Computed values

PET-OMat-S (machine-learned potential) gives Y3Ge7 (Cmmm) a mean atomic volume of 20.9 Å^3/atom.